LAK on r²SCAN geometries run on a-InGaZnO (In:Ga:Zn = 1:3:2), O atom (bonded to 1 In, 1 Ga and 1 Zn; 3.85 Å from the defect) at interstitial H (charge -1; as a hydroxyl; nearest metals Zn at 2.4 Å, In at 2.7 Å, Ga at 2.7 Å, Zn at 2.7 Å and In at 2.8 Å) (remark: such values missed their lab check; a learned potential made the glass; metals trap two of the electrons, and in HSE06 such forms are almost never as stable as charge +1; includes a lasting rearrangement of the glass; the sign means little, as η is near 1) finished: quadrupole coupling C_Q of ¹⁷O = 3.18 MHz
transition-state theory on rev-vdW-DF2//r²SCAN+rVV10 run on clean Ga-adatom GaN(0001)-(2×2) surface, reaction H2(g) → H* + H* (dissociative adsorption; H goes to the Ga adatom and H to the Ga rest atom) at an adatom and the nearest rest atom (bare Ga and bare Ga), A = 1.05 nm² per surface cell (remark: r2SCAN+rVV10 missed its lab check on barriers) finished: log10 of the rate of crossing the barrier in s⁻¹ (from the gas at 1 Torr, per free site, 700 °C) = 2.6, log10 of the rate of crossing the barrier in s⁻¹ (from the gas at 1 Torr, per free site, 900 °C) = 2.8, log10 of the rate of crossing the barrier in s⁻¹ (from the gas at 1 Torr, per free site, 1100 °C) = 3.0
r²SCAN+rVV10 run on clean beta-phase Ga₂O₃(010) substrate after GeH₄ adsorption, molecular adsorption, coverage 0.73 nm⁻² (remark: the surface is metastable, as it has a lower form; at best metastable, as a reacted form is lower in r2SCAN+rVV10) finished: shortest bond from adsorbate H to surface Ga = 2.00 Å, largest change in Ge-H bond length on adsorption = 0.031 Å
rev-vdW-DF2 run on IrCp(CO)2 adsorbed on Al/Ir-terminated IrAl(110) finished: shortest bond from adsorbate Ir to surface Al = 2.58 Å, shortest bond from adsorbate Ir to surface Ir = 2.81 Å, shortest bond from adsorbate C to surface Ir = 2.00 Å, longest Ir-C bond length within the adsorbate = 2.34 Å, longest C-C bond length within the adsorbate = 1.44 Å, longest C-O bond length within the adsorbate = 1.20 Å
ωB97M-V//r²SCAN+rVV10 run on substrate-free MoS₂ monolayer with sulfur vacancies on 1/16 of its top-face S sites and adsorbed NH₂, molecular adsorption, coverage 0.72 nm⁻² (remark: not checked against measurements) finished: adsorption energy (negative if bound) = -3.79 eV
TASK on r²SCAN geometries run on hexagonal GaN (P63mc) with Ge substituting for 6.25% of the Ga atoms (2.7×10²¹ cm⁻³), periodically doped with neutral impurities, r2SCAN cell parameters from before doping, excluding SOC (remark: the same calculation in HSE06 missed its lab check) finished: optical effective mass of the electrons = 0.601 m_e, unscreened plasma energy = 2.51 eV
ωB97M-V//ωB97X-D3(BJ) run on electron-impact ion-pair formation from gas-phase SiH₃I giving SiH₂I⁺ and H⁻ (remark: not checked against measurements) finished: thermochemical threshold energy at 0 K = 10.63 eV
CCSD(T)//PBE0-D3(BJ) run on the gas-phase reaction SiCl4(NH2Me) → SiCl4 + MeNH2 (remark: not checked against measurements) finished: bond dissociation enthalpy at 298 K = 20.8 kJ/mol
ωB97M-V/C-PCM//B3LYP-D4 with no outer waters and a literature proton hydration energy run on formation of neutral [Fe(C₂H₆O₇P₂)(OH)(H₂O)₃] plus H₂O and H⁺ from the [Fe(C₂H₇O₇P₂)(OH)(H₂O)₄]⁺ cation in water, ligand, in any protonation state: 1-hydroxyethane-1,1-diphosphonate (remark: the same calculation in ωB97M-V/SMD missed its lab check) finished: pKa at 25 °C = -7.9
DFT-PBEsol run on polar orthorhombic (Pca21) HfO2 with Al on 12.5% of the cation sites and Nb on 12.5% of the cation sites, stress-free, one quasi-random Hf24Al4Nb4O64 cell, uniform polarization reversal through the tetragonal structure (remark: not checked against measurements; the tetragonal structure is distorted) finished: switching barrier = 27.7 meV per formula unit, energy of the reversed state relative to the start, with the dopants left in place = -8.5 meV per formula unit, spontaneous polarization (half the charge switched along c) = 37.7 μC/cm²
scalar-relativistic r²SCAN run on an isolated pair of neutral Na and Mn atoms, lowest electronic state found, spin-unrestricted finished: expectation value of S² (2.8 Å apart) = 12.02
rev-vdW-DF2 run on the reaction CHCHN* → CCHN* + H* on Al/Ni-terminated NiAl(110) (remark: this method missed its lab check) finished: activation barrier from the adsorbed reactant = 1.00 eV
transition-state theory on optB88-vdW//r²SCAN+rVV10 run on pristine W(110), WCl5 adsorbed on a full inhibitor layer of bis(dimethylamino)dimethylsilane (bound by SiMe2(NMe2)2 → SiC4H12N* + C2H6N*; 1.3 per nm²), A = 1.48 nm² per cell (remark: not checked against measurements; it binds more strongly between the inhibitors; the adsorbed precursor is ionized, so this holds only at about one per cell; with estimated vibrations) finished: Arrhenius activation energy of molecular desorption (400 °C) = 1.25 eV, log10 of the rate constant of molecular desorption in s⁻¹ (250 °C) = 4.9, log10 of the rate constant of molecular desorption in s⁻¹ (400 °C) = 7.6, log10 of the rate constant of molecular desorption in s⁻¹ (550 °C) = 9.3
DFT-HSE06 run on hexagonal lanthana, v_{La}, charge 0, spin 1/2, about C1 symmetry, nucleus: La with 7 O at 2.28 to 2.79 Å, 2.63 Å from the atom with the most spin (remark: a lower, rearranged state exists; the state is in doubt; the isotropic part lacks core polarization) finished: principal ¹³⁹La hyperfine value (smallest in size) = -8.08 MHz, principal ¹³⁹La hyperfine value (middle in size) = -9.63 MHz, principal ¹³⁹La hyperfine value (largest in size) = -9.86 MHz
r²SCAN+rVV10//rev-vdW-DF2 run on Si₂H₆ on Si/Mo(110) at an Si precoverage of 10.7 atoms/nm², in-plane cell area 1.12 nm² (remark: the same calculation in rev-vdW-DF2 missed its lab check on clean surfaces) finished: adsorption energy (negative if bound) = -0.40 eV
HSE06 ΔSCF on r²SCAN+rVV10 geometries run on fluorinated MgO(111), with 13.1 bridging F per nm², surface O atom (bonded to 6 Mg; 2.2 Å below the surface's top heavy atom; one of 12 alike) (remark: its lab check passed, but had no case like this) finished: core-level O 1s binding energy (from the vacuum level, calibrated to one measured line) = 536.66 eV